## α-cristobalite SiO2(101) surface with 4.9 Cl atoms per nm², tricarbonyl(trimethylenemethane)ruthenium adsorbed, slab cell with a surface area of 1.63 nm²
optB88-vdW//r²SCAN+rVV10 results
remark: not checked against measurements
molecular adsorption energy (negative if bound): -0.60 eV

## bare Co(0001), tetrakis(dimethylamido)hafnium adsorbed on a full inhibitor layer of acetylacetone (enol) (bound by Hacac → C5H7O2* + ½ H2; 2.7 per nm²), less one molecule per cell,, 1.47 nm² cell
optB88-vdW//r²SCAN+rVV10 results
remark: not checked against measurements
molecular adsorption energy (negative if bound): -0.71 eV

## bare Ru(0001), tetrakis(dimethylamido)hafnium adsorbed on a full inhibitor layer of ethanethiol (bound by EtSH → C2H5S* + ½ H2; 6.3 per nm²), 1.57 nm² cell
r²SCAN+rVV10 results
remark: not checked against measurements
molecular adsorption energy (negative if bound): -0.69 eV

## bare W(110) slab, dimethylbis(methylcyclopentadienyl)hafnium adsorbed, slab cell with a surface area of 1.13 nm²
r²SCAN+rVV10 results
remark: crowded by its periodic images; the adsorbed molecule has a nearly broken bond
molecular adsorption energy (negative if bound): -2.78 eV

## bare Mo(110) slab, H2 adsorbed on a full inhibitor layer of 3-hexyne (bound by hexyne → C6H9* + ½ H2; 3.3 per nm²), slab cell with a surface area of 1.54 nm²
rev-vdW-DF2//r²SCAN+rVV10 results
remark: r2SCAN+rVV10 missed its lab check on layers' densities and losses; the reference surface relaxed to a lower form
molecular adsorption energy (negative if bound): -0.07 eV

## O-covered TiN(111) (1 ML O in the sites the next N layer would occupy), 1/3 of the O carrying H, Mo(CO)6 adsorbed, slab cell with a surface area of 0.93 nm²
RPBE//r²SCAN+rVV10 results
remark: not checked against measurements
molecular adsorption energy (negative if bound): 0.02 eV

## amorphous Si3N4 with 4.3 NH2 and 4.3 NH per nm², carrying the product of N-H* + Mo(NMe2)4 → N-Mo(NMe2)3* + HNMe2, H2 adsorbed, slab cell with a surface area of 1.16 nm²
ωB97M-V//r²SCAN+rVV10 results
remark: not checked against measurements; one patch of a glass that a learned potential made; the reference surface relaxed to a lower form; the slab has a lower form
molecular adsorption energy (negative if bound): 0.05 eV

## amorphous Ta2O5 (4.7 OH per nm²) with Ru(EtCp)2 chemisorbed at a surface O-H site as O-Ru(EtCp)* after loss of one ethylcyclopentadiene molecule, H2 adsorbed, slab cell with a surface area of 1.27 nm²
r²SCAN+rVV10 results
remark: not checked against measurements; one patch of a glass that a learned potential made; the adsorbed molecule has a nearly broken bond; the slab has a lower form
molecular adsorption energy (negative if bound): -0.51 eV

## amorphous Al2O3 film surface with an areal OH density of 7.2/nm², MoCl5 adsorbed on a full inhibitor layer of (dimethylamino)trimethylsilane (bound by SiMe3(NMe2) + H* → SiC3H9* + C2H7N; 2.7 per nm²), less one molecule per cell,, slab cell with a surface area of 1.11 nm²
HSE06-D3(BJ)//r²SCAN+rVV10 results
remark: not checked against measurements; one patch of a glass that a learned potential made; the slab has a lower form
molecular adsorption energy (negative if bound): -1.56 eV

## bare Cu(111), tricarbonyl(trimethylenemethane)ruthenium adsorbed on a full inhibitor layer of butanethiol (bound by BuSH → C4H9S* + ½ H2; 6.1 per nm²), less one molecule per cell,, 1.48 nm² cell
optB88-vdW//r²SCAN+rVV10 results
remark: not checked against measurements
molecular adsorption energy (negative if bound): -0.76 eV

## amorphous HfO2 film surface with an areal OH density of 6.7/nm², HfI4 adsorbed on a full inhibitor layer of bis(dimethylamino)dimethylsilane (bound by SiMe2(NMe2)2 + H* → SiC4H12N* + C2H7N; 1.7 per nm²), slab cell with a surface area of 1.19 nm²
HSE06-D3(BJ)//r²SCAN+rVV10 results
remark: not checked against measurements; one patch of a glass that a learned potential made
molecular adsorption energy (negative if bound): -0.98 eV

## OH-terminated a-MoO3 (4.1 OH/nm²) as a model for molybdenum native oxide, tetrakis(dimethylamido)hafnium adsorbed on a full inhibitor layer of (dimethylamino)trimethylsilane (bound by SiMe3(NMe2) + H* → SiC3H9* + C2H7N; 2.7 per nm²), less one molecule per cell,, slab cell with a surface area of 1.46 nm²
optB88-vdW//r²SCAN+rVV10 results
remark: not checked against measurements; its electronic state is in doubt; one patch of a glass that a learned potential made
molecular adsorption energy (negative if bound): -1.72 eV

## hydroxylated ZrO2(-111) in the monoclinic phase, with 4.5 bridging OH/nm², tricarbonyl(trimethylenemethane)ruthenium adsorbed on a full inhibitor layer of butylphosphonic acid (bound by BuPO3H2 + OH* → PC4H10O3* + H2O; 4.5 per nm²), less one molecule per cell,, slab cell with a surface area of 1.33 nm²
HSE06-D3(BJ)//r²SCAN+rVV10 results
remark: not checked against measurements; the reference layer relaxed to a lower form
molecular adsorption energy (negative if bound): -0.57 eV

## germanium (100) surface, 2×1 dimer reconstruction, with one hydrogen atom on each dimer atom, SnCl4 adsorbed, slab cell with a surface area of 1.28 nm²
r²SCAN+rVV10 results
remark: not checked against measurements
molecular adsorption energy (negative if bound): -0.45 eV

## 4H-SiC(0001), with one OH on each top Si atom, MoO2Cl2 adsorbed, 0.98 nm² cell
r²SCAN+rVV10 results
remark: not checked against measurements; on the hexagonally stacked one of this polytype's two terraces
molecular adsorption energy (negative if bound): -0.45 eV

## bare Si(100) in the p(2×2) buckled-dimer reconstruction, SnCl4 adsorbed, slab cell with a surface area of 1.18 nm²
rev-vdW-DF2//r²SCAN+rVV10 results
remark: this method missed its lab check on desorption; a lower, reacted state exists
molecular adsorption energy (negative if bound): -0.58 eV

## bare Si0.5Ge0.5(100), with buckled dimers (p(2×2)), GeCl4 adsorbed, 1.22 nm² cell
r²SCAN+rVV10 results
remark: not checked against measurements; one random arrangement of the alloy
molecular adsorption energy (negative if bound): -0.48 eV

## native-oxide model for ruthenium consisting of a disordered RuO2 layer on Ru(0001) with 3.8 OH per square nanometre, bis(dimethylamino)dimethylsilane adsorbed, slab cell with a surface area of 1.57 nm²
r²SCAN+rVV10 results
remark: not checked against measurements; includes a change of the surface's moments; includes a rearrangement of the surface; one patch of a glass that a learned potential made
molecular adsorption energy (negative if bound): -1.64 eV